Task: estimate the optB88-vdW//r²SCAN+rVV10 result for the reaction [C6H13F3NSi]* + Hf(NMe2)4 → NMe2* + [C6H13F3NSi]Hf(NMe2)3* (Hf(NMe2)4 = tetrakis(dimethylamido)hafnium) at a full inhibitor layer of (dimethylamino)dimethyl(3,3,3-trifluoropropyl)silane (bound by SiMe2(C2H4CF3)(NMe2) → SiC6H13NF3* + CH3*; 1.3 per nm²) on bare W(110) (1.48 nm² cell) (remark: not checked against measurements; other bonds change too; the reference layer relaxed to a lower form).
Answer: ΔE_rxn (separated reactants → adsorbed products) -0.56 eV